Computed values

Compound, Symmetry, Theory, Remark, Result
monoclinic CsCuCdO2, P2/c, r2SCAN shifted to the HSE06 gap, -, direct optical absorption onset E_onset at 1 μm⁻¹ 3.24 eV; computed absorption edge offset above Eg 0.43 eV; direct optical absorption onset E_onset at 10 μm⁻¹ 3.80 eV; coefficient of direct absorption for 589 nm light 0.00 per μm; ideal PCE at 0.5 μm absorber thickness (direct transitions only) 2.5 %
monoclinic Na2H2P2O6·6H2O, C2/c, r2SCAN+rVV10, -, K/G 2.06; longitudinal speed of sound 5.32 km/s; vt 2.89 km/s; mean sound velocity vm 3.22 km/s; T_Debye 463 K; glass limit of κ_lat 1.4 W m⁻¹ K⁻¹
tetragonal Ag5BiF8, I-4, r2SCAN, -, energy separation ΔE to the next valence band 0.13 eV
monoclinic Gd3ONSe2, C2/m, r2SCAN, -, maximum sphere-projected spin moment 6.86 μ_B
orthorhombic V2IrGa, Immm, r2SCAN, "With all its spins parallel, the crystal lies 22 meV per spin above this order in r2SCAN, which is far less than in the model. So its spins don't follow the model, and none of these values can be relied on", average on-site plus induced spin moment μs per V 1.05 μ_B
Na3LaS3, R-3, HSE06, -, computed Eg^dir 4.12 eV; computed Eg (with SOC) 4.11 eV
triclinic C30H30HgN4, P-1, r2SCAN+rVV10, -, "me* (DOS) 2.4 m_0; effective density of states at the conduction band edge at room temperature 9.2e+19 cm⁻³; gap to the next-higher conduction band 0.32 eV; hole effective mass mh* 5.7 m_0; m*_DOS,h 9.1 m_0; valence-band effective DOS at room temperature 6.8e+20 cm⁻³"
tetragonal Cu3Ag4, I4/mmm, r2SCAN, -, Cu–Cu nearest-neighbor distance 2.46 Å; Cu–Ag nearest-neighbor distance 2.69 Å; Ag–Ag nearest-neighbor distance 2.87 Å